According to HSE06, C$_{16}$H$_{14}$ClNO (space group P2$_1$) has a computed least direct gap of 5.06 eV and a computed band gap with spin-orbit coupling of 5.01 eV.
At the r2SCAN+rVV10 level, RbAgSe (space group P-6m2) shows a computed least direct gap of 0.56 eV.
According to HSE06, KTlTiO$_3$ (space group C2/c) has a computed least direct gap of 3.95 eV, a computed band gap with spin-orbit coupling of 3.64 eV and a computed least direct gap with spin-orbit coupling of 3.69 eV.
According to HSE06, La4Mn3TiO12 (space group P-1) has a computed least direct gap of 1.71 eV.
According to r2SCAN, BaRhNbO$_6$ (space group C2) has a computed least direct gap of 0.62 eV.
At the HSE06 level, Sr$_3$Th$_3$UN$_8$ (space group R-3m) shows a computed least direct gap of 2.34 eV, a computed band gap with spin-orbit coupling of 1.96 eV and a computed least direct gap with spin-orbit coupling of 1.96 eV.
According to HSE06, Ag$_5$InF$_8$ (space group C2/m) has a computed least direct gap of 2.33 eV and a computed band gap with spin-orbit coupling of 2.25 eV.
According to HSE06, CuTi2O2(PO4)2 (space group P21/c) has a computed least direct gap of 3.96 eV.
According to GW (G0W0 from r2SCAN), Sn$_6$SiO$_8$ (space group F-43m) has a computed least direct gap of 3.20 eV, a quasiparticle weight at valence top of 0.78, a quasiparticle weight at conduction bottom of 0.81, a computed band gap with spin-orbit coupling of 2.86 eV and a computed least direct gap with spin-orbit coupling of 3.17 eV.
At the HSE06 level, Cs2Cu2ZrS4 (space group C222) shows a computed least direct gap of 3.26 eV and a computed band gap with spin-orbit coupling of 3.00 eV.
At the HSE06 level, Ba2PrPaS6 (space group P21/c) (remark: 4f levels left out) shows a computed least direct gap of 3.16 eV, a computed band gap with spin-orbit coupling of 2.91 eV and a computed least direct gap with spin-orbit coupling of 2.91 eV.
According to HSE06, BaHoAgSe$_2$S (space group Cmcm) (remark: 4f levels left out) has a computed least direct gap of 2.57 eV.
At the r2SCAN+rVV10 level, K$_3$La$_3$ZrSe$_8$ (space group R-3m) shows a computed least direct gap of 2.03 eV.
According to HSE06, NaCa$_2$Al$_2$(PO$_4$)$_2$(OH)F$_4$·2H$_2$O (space group P2$_1$/m) has a computed least direct gap of 7.60 eV and a computed band gap with spin-orbit coupling of 7.60 eV.
At the HSE06 level, C$_4$H$_8$N$_2$O$_3$ (space group P2$_1$/c) shows a computed least direct gap of 6.08 eV and a computed band gap with spin-orbit coupling of 6.05 eV.
According to r2SCAN, SrYAgS$_3$ (space group Pnma) has a computed least direct gap of 2.11 eV.
According to HSE06, SrCo$_3$(P$_2$O$_7$)$_2$ (space group P2$_1$/c) has a computed least direct gap of 4.80 eV.
According to r2SCAN, NaPbCuF$_6$ (space group P312) has a computed least direct gap of 1.24 eV and a computed band gap with spin-orbit coupling of 1.11 eV.
At the r2SCAN level, Ac$_2$AsO$_2$ (space group P-1) shows a computed least direct gap of 1.30 eV and a computed band gap with spin-orbit coupling of 1.20 eV.
At the HSE06 level, RbVBP$_2$O$_8$(OH) (space group P2$_1$/c) shows a computed least direct gap of 3.28 eV.
According to HSE06, Mg$_3$(AsO$_4$)$_2$ (space group Cmce) has a computed least direct gap of 5.24 eV and a computed band gap with spin-orbit coupling of 5.08 eV.
According to r2SCAN+U, Ba3Mn2ZrO9 (space group P63/mmc) has a computed least direct gap of 2.76 eV.
According to r2SCAN+U, PuVF6 (space group C2/m) has a computed least direct gap of 1.06 eV and a computed band gap with spin-orbit coupling of 0.69 eV.
At the HSE06 level, NaInPaBr$_6$ (space group P-31c) shows a computed least direct gap of 3.25 eV.
According to HSE06, C12H28Cd3N30O2 (space group C2) has a computed least direct gap of 4.30 eV and a computed band gap with spin-orbit coupling of 4.23 eV.
According to r2SCAN, Ce2SbON (space group I-4m2) has a computed least direct gap of 0.18 eV and a computed band gap with spin-orbit coupling of 0.06 eV.
According to HSE06, Mg$_3$Fe$_3$(AsO$_4$)$_4$ (space group P2$_1$/c) has a computed least direct gap of 2.81 eV.
At the HSE06 level, Ag2GeTe2S (space group Cmc21) shows a computed least direct gap of 0.91 eV, a computed band gap with spin-orbit coupling of 0.62 eV and a computed least direct gap with spin-orbit coupling of 0.78 eV.
According to HSE06, La2FeAlO6 (space group R-3) has a computed least direct gap of 3.72 eV.
At the r2SCAN+U level, GaUCl$_5$ (space group C2/c) shows a computed least direct gap of 1.71 eV and a computed band gap with spin-orbit coupling of 1.63 eV.
At the HSE06 level, FrSm(SeO$_4$)$_2$ (space group P-3) (remark: 4f levels left out) shows a computed least direct gap of 6.14 eV, a computed band gap with spin-orbit coupling of 6.08 eV and a computed least direct gap with spin-orbit coupling of 6.08 eV.
At the HSE06 level, Gd4N2SeS2 (space group C2/m) shows a computed least direct gap of 2.22 eV.